Compound & Space group & Theory & Result \\
\hline
Ba8Zr5W2O24 & Cmmm, #65 & r2SCAN & formation energy per atom -3.3 eV atom⁻¹ \\
Hf2Zn2N & P-3m1, #164 & r2SCAN & formation energy per atom -0.8 eV atom⁻¹ \\
In4Ga5P9 & I-4m2, #119 & r2SCAN & theoretical density 4.44 g/cm3; energy above the convex hull of competing phases 28 meV/atom; cohesive energy (E_coh) 3.45 eV atom⁻¹ \\
(010)-oriented InGa4Sb5 surface & Imm2, #44 & r2SCAN & E_vac − E_VBM 4.7 eV \\
(11-22)-oriented NaBeN surface & P6_3/mmc, #194 & r2SCAN & E_vac − E_VBM 2.4 eV \\
Lu7Pt16Cu8Si & P4/mmm, #123 & r2SCAN & modulus of rigidity 66 GPa; Young modulus 177 GPa \\
K2CuNbOTe3 & P2_1/c, #14 & r2SCAN & compression modulus 18 GPa \\
CsPt2Cd3 & Cmcm & r2SCAN & formation energy per atom -0.3 eV atom⁻¹ \\
TiSnF6 & P-43m & r2SCAN & formation energy per atom -3.2 eV atom⁻¹ \\
CuAu5 & Imm2, #44 & r2SCAN & volume per atom 17 Å³ per atom \\
BaSb2P & C2/m & r2SCAN+rVV10 & net magnetic moment μ 0.0 Bohr magnetons per atom \\
MgAl6GeN8 & P2_1, #4 & HSEsol & net magnetic moment μ 0.0 Bohr magnetons per atom \\